AlNb2 (space group I4/mmm, No. 139) by r2SCAN+SOC => cell volume per atom 17.4 Å³ per atom
ordered Mg0.5Hg0.5SiAs2 (space group I-4, No. 82) by AM05 => electron band mass 0.07 m_0
K4FrBr5 (space group Immm, No. 71) by r2SCAN+D3(BJ) => softest optical mode frequency at q = 0 (negative if unstable) 20.76 cm^-1, ε_∞ (isotropic average) 2.502, long-wavelength index of refraction (isotropic average) 1.582
AgLiHgSiTe4 (space group I-4) by PBEsol => hole conductivity effective mass (directional harmonic mean) 0.214 m_0, Hill shear modulus 12.67 GPa, polycrystalline Young's modulus (Hill) 34.09 GPa, elastic stiffness c11 49.32 GPa, elastic stiffness c12 32.33 GPa